DFT results

Calculations on PbGe9 (space group R3m, #160) with GFN1-xTB (tight binding) yield a theoretical VBM–CBM gap of 0.0 eV.
Calculations on MgCu2-type Pd2Ba with HSE yield an electronic DOS in a window of about ±0.2 eV centered on the Fermi energy of 0.278 states/eV per atom.
With HSE, we obtain for RuCaO4 (space group I4_1/a, #88) (+1% (001) biaxial strain) (remark: without LO-TO splitting) a top zone-centre optical mode of 870 1/cm.
Calculations on Al4ZnAs4Se (space group R3m, #160) with r²SCAN yield a directionally averaged hole effective mass (harmonic mean) of 0.335 m₀.
Calculations on CuHgBa2 (space group R3m, #160) with r²SCAN (remark: without LO-TO splitting) yield a top zone-centre optical mode of 124 1/cm.
With PBEsol+DMFT, we obtain for Ru2ZrN3 (space group P4/mmm, #123) a largest lasting magnetic moment of any d shell in the paramagnetic regime of 0.680 Bohr magnetons, a max. instantaneous d moment of 1.692 Bohr magnetons and a mass enhancement factor of 1.444.
With PET-OMAD-S+D3(BJ) (machine-learned potential), we obtain for Ba2MgH6 (space group Fm-3m) a volume of 13 Å^3/atom.
Calculations on ZrY3 (space group Pmm2, #25) with TPSS yield an electronic DOS in a window of about ±0.2 eV centered on the Fermi energy of 1.706 states/eV per atom and an average band velocity magnitude at E_F of 2.159 10⁵ m/s.